First-principles data

We ran HSE06 hybrid DFT on Cu2CdGeSe3S (Cm) and found that its computed energy gap is 1.08 eV.